First-principles data

YAG (Y3Al5O12) (space group Ia-3d), Rh on Al's site, on the 16a site with 6 O neighbours at a mean 1.92 Å | DD-RSH-CAM | distance from the Rh atom to its nearest neighbour, O (charge +4) 1.90 Å | displacement of the Rh atom from the lattice site (charge +4) 0.04 Å | distance from the Rh atom to its nearest neighbour, O (charge +2) 1.91 Å | displacement of the Rh atom from the lattice site (charge +2) 0.00 Å | distance from the Rh atom to its nearest neighbour, O (charge +1) 1.94 Å | displacement of the Rh atom from the lattice site (charge +1) 0.00 Å
tetragonal PbTiO3 (space group P4mm, tetragonal), rhodium substitutional on lead | DFT-r2SCAN (remark: this charge state isn't settled) | distance from the Rh atom to its nearest neighbour, O (charge +2) 1.92 Å | displacement of the Rh atom from the lattice site (charge +2) 0.72 Å | distance from the Rh atom to its nearest neighbour, O (charge +1) 1.91 Å | displacement of the Rh atom from the lattice site (charge +1) 0.75 Å
rhombohedral LaAlO3 (space group R-3c), Rh on La's site | DFT-HSE06 | distance from the Rh atom to its nearest neighbour, O (charge -1) 2.11 Å | displacement of the Rh atom from the lattice site (charge -1) 0.88 Å | distance from the Rh atom to its nearest neighbour, O (charge -2) 2.31 Å | displacement of the Rh atom from the lattice site (charge -2) 0.56 Å | distance from the Rh atom to its nearest neighbour, O (charge -3) 2.42 Å | displacement of the Rh atom from the lattice site (charge -3) 0.49 Å